First-principles data

Within hybrid DFT (HSE06), a Si-on-N antisite defect in YSi₃N₅ (P2₁2₁2₁) (4a position with (x, y, z) = (0.18, 0.7, 0.7)) (remark: further charges may be stable) is found to have a (3+/2+) CTL above the VBM of 1.18 eV, a (3+/2+) CTL below the CBM of 3.97 eV, a (2+/+) CTL above the VBM of 1.59 eV, a (2+/+) CTL below the CBM of 3.55 eV, a (+/-) CTL above the VBM of 2.89 eV and a (+/-) CTL below the CBM of 2.26 eV.